Computed values

Crystal  Symmetry  System  Method  Remark  Result
Al1 Ga2 N1 Sb2  Imm2  -  optB86b-vdW  -  density of states within about 0.2 eV of the Fermi level 0.140 states/eV per atom
BaAu2  P6/mmm  -  PBEsol+SOC  doubtful  density of states within about 0.2 eV of the Fermi level 0.407 states/eV per atom; mean Fermi velocity 5.471 10⁵ m/s
La1 Mn2 Sb2  P-3m1  -  vdW-DF2  -  density of states within about 0.2 eV of the Fermi level 0.737 states/eV per atom; largest spin moment on one atom 3.702 μB
Ag2 Ga2 S3 Se1  R3m  -  r2SCAN+rVV10  -  density of states within about 0.2 eV of the Fermi level 0.357 states/eV per atom
Hf2 Se4 Te2 Ti1  P3m1  -  SG4  -  density of states within about 0.2 eV of the Fermi level 0.264 states/eV per atom
Sr2Cu2Ag  Immm  -  optB86b-vdW  -  density of states within about 0.2 eV of the Fermi level 0.557 states/eV per atom
Al2 Y1  P6/mmm  biaxial ε∥ = +1%, (0001) plane  DFT-r2SCAN  -  density of states within about 0.2 eV of the Fermi level 0.390 states/eV per atom; mean Fermi velocity 6.205 10⁵ m/s; mean in-plane stress, positive in tension 1.468 GPa
Rh2CdZn3  Cmmm  -  DFT-PBEsol  -  density of states within about 0.2 eV of the Fermi level 0.328 states/eV per atom
Ca1 Hg1 Ni4  F-43m  -  DFT (LDA)  -  density of states within about 0.2 eV of the Fermi level 1.261 states/eV per atom; largest spin moment on one atom 0.000 μB; spin polarisation near the Fermi level -10.28 %
C1 N1 Nb2  P6_3/mmc  -  BEEF-vdW  -  density of states within about 0.2 eV of the Fermi level 0.383 states/eV per atom
Au2 Hf1 Zn1  P4/mmm  -  DFT (LDA)  -  density of states within about 0.2 eV of the Fermi level 0.601 states/eV per atom; mean Fermi velocity 6.181 10⁵ m/s
Ba2 Ca1 La1 Sb2  P-4m2  -  WC  doubtful: the average over energy may be far from the value at the Fermi level itself, and can even change the other way  density of states within about 0.2 eV of the Fermi level 1.630 states/eV per atom